Simulation summary

DFT-PBE run on Nb₃WNi₄Si₄ [Pm, No. 6] finished: calculated band gap = 0.0 eV